Simulation summary

DD-r2SCAN + one-dimensional multiphonon theory with HSE06 coupling predicts that the O_i–H_i pair in bixbyite indium(III) oxide (spin state with total moment 1 μB for defect charge 0 and 0 μB for defect charge -1) (remark: one charge is never the lowest (negative U); depends on where the coupling is taken; such values missed their lab check badly, and real capture can be far faster) has an electron-capture cross section of the 0 charge state at 300 K, direct multiphonon process of 2.5e-16 cm².
HSE06 + one-dimensional multiphonon theory gives the Be_Ga–Al_Ga pair in wurtzite gallium nitride in P63mc (spin state with total moment 1 μB for defect charge 0 and 0 μB for defect charge -1) (remark: from an extrapolated curve; other routes probably dominate; such values missed their lab check badly, and real capture can be far faster) a hole-capture cross section of the -1 charge state at 300 K, direct multiphonon process of 8.3e-18 cm², a hole-capture cross section of the -1 charge state at 150 K, direct multiphonon process of 5.5e-18 cm², a hole-capture cross section of the -1 charge state at 450 K, direct multiphonon process of 1.1e-17 cm², a direct multiphonon hole capture coefficient at 300 K for the defect in charge state -1 of 8.3e-11 cm³/s and a local Arrhenius activation energy of the cross-section for capturing a hole at charge -1, near 300 K of 0.02 eV.
HISS + one-dimensional multiphonon theory with HSE06 coupling predicts that the H_i–V_Ga pair in beta-gallium(III) oxide (Ga site with O coordination number 4 and average bond distance 1.84 Å, supercell moment 1 μB for charge -1, 0 μB for charge -2, metastable atomic arrangement for charge -2) (remark: such values missed their lab check badly, and real capture can be far faster) has an electron-capture cross section of the -1 charge state at 300 K, direct multiphonon process of 1.2e-19 cm².
r2SCAN + one-dimensional multiphonon theory with HSE06 coupling predicts that the O_i–F_i pair in c-silicon (spin state with total moment 0 μB for defect charge +1 and 1 μB for defect charge 0) (remark: one charge is never the lowest (negative U); such values missed their lab check badly, and real capture can be far faster) has a hole-capture cross section of the 0 charge state at 300 K, direct multiphonon process of 2.7e-16 cm².
HISS + one-dimensional multiphonon theory with HSE06 coupling predicts that the point defect Te_i in zinc-blende cadmium telluride (spin state with total moment 0 μB for defect charge +2 and 1 μB for defect charge +1) (remark: the same atoms are lower as another defect; one vibration describes it poorly; such values missed their lab check badly, and real capture can be far faster) has a hole-capture cross section of the +1 charge state at 300 K, direct multiphonon process of 5.1e-24 cm².
r2SCAN + one-dimensional multiphonon theory with HSE06 coupling gives the point defect Fe_Hf in HZO in Pc (spin state with total moment 5 μB for defect charge -1 and 4 μB for defect charge -2) (remark: such values missed their lab check badly, and real capture can be far faster) an electron-capture cross section of the -1 charge state at 300 K, direct multiphonon process of 1.9e-19 cm².
r2SCAN + one-dimensional multiphonon theory with HSE06 coupling gives the H_i–V_N pair in β-silicon nitride (N site with Si coordination number 3 and average bond distance 1.74 Å, supercell moment 1 μB for charge -1, 0 μB for charge -2, metastable atomic arrangement for charge -1) (remark: one charge is never the lowest (negative U); from an extrapolated curve; other routes probably dominate; such values missed their lab check badly, and real capture can be far faster) a hole-capture cross section of the -2 charge state at 300 K, direct multiphonon process of 1.1e-19 cm².
HISS + one-dimensional multiphonon theory with HSE06 coupling predicts that interstitial H in cubic BAs in F-43m (net spin 0 μB at charge +1 and 1 μB at charge 0) (remark: other routes probably dominate; such values missed their lab check badly, and real capture can be far faster) has a hole-capture cross section of the 0 charge state at 300 K, direct multiphonon process of 4.2e-21 cm².
HSE06 + one-dimensional multiphonon theory predicts that the point defect Al_B in hexagonal boron nitride (spin state with total moment 0 μB for defect charge 0 and 1 μB for defect charge -1) (remark: one charge is never the lowest (negative U); one vibration describes it poorly; from an extrapolated curve; such values missed their lab check badly, and real capture can be far faster) has an electron-capture cross section of the 0 charge state at 300 K, direct multiphonon process of 1.3e-17 cm², an electron-capture cross section of the 0 charge state at 150 K, direct multiphonon process of 9.6e-21 cm², an electron-capture cross section of the 0 charge state at 450 K, direct multiphonon process of 1.5e-16 cm², a Cn (300 K, direct multiphonon capture, defect charge q = 0 before capture) of 1.4e-10 cm³/s and an apparent activation energy for thermally activated electron capture, from σn(T) near 300 K, capture at charge 0 of 0.19 eV.
HISS + one-dimensional multiphonon theory with HSE06 coupling predicts that the V_In–Sn_Ga pair in IGZO in P2/m (cation-ordered model, 6-fold O-coordinated In site, mean neighbour distance 2.19 Å, spin moment 2 μB at charge +2 and 1 μB at charge +1) (remark: the same atoms are lower as another defect; other routes probably dominate; such values missed their lab check badly, and real capture can be far faster) has an electron-capture cross section of the +2 charge state at 300 K, direct multiphonon process of 4.2e-19 cm².
HSE06 + one-dimensional multiphonon theory predicts that the Sc_Si–O_C pair in 4H-silicon carbide in P63mc (C_h–Si_k site pair, total magnetization 0 μ_B (q = +1) and 1 μ_B (q = 0)) (remark: the carrier changes its orbital on the way; such values missed their lab check badly, and real capture can be far faster) has a hole-capture cross section of the 0 charge state at 300 K, direct multiphonon process of 3e-22 cm², a hole-capture cross section of the 0 charge state at 150 K, direct multiphonon process of 8.7e-23 cm², a hole-capture cross section of the 0 charge state at 450 K, direct multiphonon process of 1.4e-21 cm², a direct multiphonon hole capture coefficient at 300 K for the defect in charge state 0 of 2.8e-15 cm³/s and a local Arrhenius activation energy of the cross-section for capturing a hole at charge 0, near 300 K of 0.08 eV.
HSE06 + one-dimensional multiphonon theory predicts that the point defect Sn_Zr in baddeleyite (zirconium dioxide) (spin state with total moment 0 μB for defect charge 0 and 1 μB for defect charge -1) (remark: one charge is never the lowest (negative U); from an extrapolated curve; near or past the s-wave limit, so it only shows fast capture; such values missed their lab check badly, and real capture can be far faster) has an electron-capture cross section of the 0 charge state at 300 K, direct multiphonon process of 6.3e-14 cm², an electron-capture cross section of the 0 charge state at 150 K, direct multiphonon process of 9e-14 cm², an electron-capture cross section of the 0 charge state at 450 K, direct multiphonon process of 5.1e-14 cm², a Cn (300 K, direct multiphonon capture, defect charge q = 0 before capture) of 4.2e-07 cm³/s and an apparent activation energy for thermally activated electron capture, from σn(T) near 300 K, capture at charge 0 of -0.01 eV.
DD-r2SCAN + one-dimensional multiphonon theory with HSE06 coupling gives the point defect H_i in wurtzite beryllium oxide in P63mc (spin state with total moment 1 μB for defect charge 0 and 0 μB for defect charge -1) (remark: one charge is never the lowest (negative U); other routes probably dominate; such values missed their lab check badly, and real capture can be far faster) a hole-capture cross section of the -1 charge state at 300 K, direct multiphonon process of 2.1e-21 cm².
HISS + one-dimensional multiphonon theory with HSE06 coupling predicts that the point defect Mn_Al in α-aluminum oxide (spin state with total moment 4 μB for defect charge 0 and 5 μB for defect charge -1) (remark: the carrier changes its orbital on the way; from an extrapolated curve; other routes probably dominate; such values missed their lab check badly, and real capture can be far faster) has a hole-capture cross section of the -1 charge state at 300 K, direct multiphonon process of 9.6e-23 cm².
HSE06 + one-dimensional multiphonon theory predicts that the point defect Co_Mg in periclase (magnesium oxide) (net magnetization 2 μB (q = +1), 3 μB (q = 0), metastable geometry for q = +1) (remark: a lower electronic state was found; from an extrapolated curve; other routes probably dominate; such values missed their lab check badly, and real capture can be far faster) has a hole-capture cross section of the 0 charge state at 300 K, direct multiphonon process of 5.9e-19 cm², a hole-capture cross section of the 0 charge state at 150 K, direct multiphonon process of 8.6e-19 cm², a hole-capture cross section of the 0 charge state at 450 K, direct multiphonon process of 4.5e-19 cm², a direct multiphonon hole capture coefficient at 300 K for the defect in charge state 0 of 4.6e-12 cm³/s and a local Arrhenius activation energy of the cross-section for capturing a hole at charge 0, near 300 K of -0.02 eV.
DD-r2SCAN + one-dimensional multiphonon theory with HSE06 coupling predicts that a vanadium dopant on a Hf site in hafnium silicate in I41/amd (spin state with total moment 1 μB for defect charge 0 and 2 μB for defect charge -1) (remark: the carrier changes its orbital on the way; from an extrapolated curve; other routes probably dominate; depends on where the coupling is taken; such values missed their lab check badly, and real capture can be far faster) has a hole-capture cross section of the -1 charge state at 300 K, direct multiphonon process of 2.4e-23 cm².
HSE06 + one-dimensional multiphonon theory predicts that Pd on Al's site in wurtzite AlN in P63mc (net spin 2 μB at charge -1 and 1 μB at charge -2) (remark: other routes probably dominate; such values missed their lab check badly, and real capture can be far faster) has an electron-capture cross section of the -1 charge state at 300 K, direct multiphonon process of 2.2e-23 cm², an electron-capture cross section of the -1 charge state at 150 K, direct multiphonon process of 2.1e-24 cm², an electron-capture cross section of the -1 charge state at 450 K, direct multiphonon process of 1.4e-22 cm², a Cn (300 K, direct multiphonon capture, defect charge q = -1 before capture) of 4.6e-16 cm³/s and an apparent activation energy for thermally activated electron capture, from σn(T) near 300 K, capture at charge -1 of 0.11 eV.
HISS + one-dimensional multiphonon theory with HSE06 coupling predicts that the point defect Au_C in cubic diamond (carbon) (spin state with total moment 1 μB for defect charge +2 and 2 μB for defect charge +1) (remark: the spin is unsure; from an extrapolated curve; other routes probably dominate; such values missed their lab check badly, and real capture can be far faster) has a hole-capture cross section of the +1 charge state at 300 K, direct multiphonon process of 8.8e-22 cm².
r2SCAN + one-dimensional multiphonon theory with HSE06 coupling predicts that the point defect N_O in anatase titanium dioxide (net magnetization 0 μB (q = +1), 1 μB (q = 0), metastable geometry for q = +1) (remark: one charge is never the lowest (negative U); a lower electronic state was found; other routes probably dominate; such values missed their lab check badly, and real capture can be far faster) has an electron-capture cross section of the +1 charge state at 300 K, direct multiphonon process of 3e-24 cm².
r2SCAN + one-dimensional multiphonon theory with HSE06 coupling predicts that the point defect Rh_In in ZB indium phosphide (spin state with total moment 1 μB for defect charge +1 and 2 μB for defect charge 0) (remark: the spin is unsure; from an extrapolated curve; other routes probably dominate; such values missed their lab check badly, and real capture can be far faster) has an electron-capture cross section of the +1 charge state at 300 K, direct multiphonon process of 8.3e-23 cm².
HISS + one-dimensional multiphonon theory with HSE06 coupling predicts that a vanadium dopant on an Al site in rhombohedral LAO (spin state with total moment 1 μB for defect charge +1 and 2 μB for defect charge 0) (remark: the carrier changes its orbital on the way; from an extrapolated curve; depends on where the coupling is taken; such values missed their lab check badly, and real capture can be far faster) has a hole-capture cross section of the 0 charge state at 300 K, direct multiphonon process of 1.2e-21 cm².
HSE06 + one-dimensional multiphonon theory predicts that the point defect Pd_Ga in CuAu-type InGaAs2 (spin state with total moment 1 μB for defect charge 0 and 0 μB for defect charge -1) (remark: from an extrapolated curve; such values missed their lab check badly, and real capture can be far faster) has a hole-capture cross section of the -1 charge state at 300 K, direct multiphonon process of 1.4e-14 cm², a hole-capture cross section of the -1 charge state at 150 K, direct multiphonon process of 2.6e-15 cm², a hole-capture cross section of the -1 charge state at 450 K, direct multiphonon process of 2.5e-14 cm², a direct multiphonon hole capture coefficient at 300 K for the defect in charge state -1 of 2.4e-07 cm³/s and a local Arrhenius activation energy of the cross-section for capturing a hole at charge -1, near 300 K of 0.05 eV.
r2SCAN + one-dimensional multiphonon theory with HSE06 coupling gives the point defect Ru_Zn in B4 zinc oxide (net magnetization 0 μB (q = +2), 1 μB (q = +1), metastable geometry for q = +1) (remark: a lower electronic state was found; from an extrapolated curve; other routes probably dominate; such values missed their lab check badly, and real capture can be far faster) an electron-capture cross section of the +2 charge state at 300 K, direct multiphonon process of 2.2e-16 cm².
DD-r2SCAN + one-dimensional multiphonon theory with HSE06 coupling predicts that the point defect Cu_Ti in tetragonal STO (spin state with total moment 2 μB for defect charge -1 and 1 μB for defect charge -2) (remark: depends on the cell's size; may include a distortion of the host itself; other routes probably dominate; such values missed their lab check badly, and real capture can be far faster) has a hole-capture cross section of the -2 charge state at 300 K, direct multiphonon process of 3.8e-16 cm².
r2SCAN + one-dimensional multiphonon theory with HSE06 coupling predicts that the point defect H_i in zinc-blende aluminum arsenide (spin state with total moment 1 μB for defect charge 0 and 0 μB for defect charge -1) (remark: one charge is never the lowest (negative U); from an extrapolated curve; other routes probably dominate; such values missed their lab check badly, and real capture can be far faster) has a hole-capture cross section of the -1 charge state at 300 K, direct multiphonon process of 2.1e-18 cm².
HSE06 + one-dimensional multiphonon theory predicts that Si on Hf's site next to W on Hf's site in monoclinic HfO2 in P21/c (net spin 2 μB at charge 0 and 1 μB at charge -1, in a metastable form at charge -1) (remark: near or past the s-wave limit, so it only shows fast capture; such values missed their lab check badly, and real capture can be far faster) has an electron-capture cross section of the 0 charge state at 300 K, direct multiphonon process of 1e-13 cm², an electron-capture cross section of the 0 charge state at 150 K, direct multiphonon process of 1.6e-13 cm², an electron-capture cross section of the 0 charge state at 450 K, direct multiphonon process of 7.6e-14 cm², a Cn (300 K, direct multiphonon capture, defect charge q = 0 before capture) of 9.5e-07 cm³/s and an apparent activation energy for thermally activated electron capture, from σn(T) near 300 K, capture at charge 0 of -0.02 eV.